Computed values

Crystal & System & Functional & Remark & Result \\
\hline
aqueous equilibrium [Ag(NH3)2]⁺ + NH3 ⇌ [Ag(NH3)3]⁺ & - & ωB97M-V/SMD//B3LYP-D4 with 12 explicit outer waters plus a DLPNO-CCSD(T) correction found without them & the same calculation in ωB97M-V/SMD missed its lab check; the method's mean absolute error on like measurements is 2.3 log units & decadic logarithm of the complexation constant at 25 °C 0.6 \\
gaseous SnCl3(NEt2) & name: trichloro(diethylamido)tin & r²SCAN-D4//ωB97X-D3(BJ) & not checked against measurements & IE_v 8.52 eV; VEA 0.55 eV; EA_ad 2.05 eV; first VDE of the corresponding monoanion 3.05 eV \\
gas-phase ion-pair formation e⁻ + ZnCpEt → ZnEt⁺ + Cp⁻ + e⁻ & - & ωB97M-V//ωB97X-D3(BJ) & not checked against measurements & Eth (thermochemical, 0 K) 8.25 eV \\
elementary step CCN* + * → CN* + C* on Ru(10-15) & - & rev-vdW-DF2 & not checked against measurements & reaction energy with each species adsorbed separately -0.79 eV \\